Calculated properties

r²SCAN on r²SCAN+rVV10 geometries run on clean Al(111) surface, Cl atom (bonded to Al of the surface) of reacted HCl (split into Cl (on Al) and H (on Al)), coverage 0.91 per nm² (remark: other products may be lower) finished: Bader charge of Cl (ground state) = -0.83 e, Bader charge of Cl (with the core hole, counting its charge) = -0.10 e, adsorbate's gain of Bader electrons with the core hole (which overstates the charge transfer) = 0.27
HSE06 on r²SCAN geometries run on low-density amorphous InGaZnO4 (5.24 g/cm³), Ga atom (bonded to 4 O at 1.82 to 1.86 Å), defect-free, quenched sample 7 (remark: such values missed their lab check; a learned potential made the glass) finished: quadrupole coupling C_Q of ⁷¹Ga = -14.3 MHz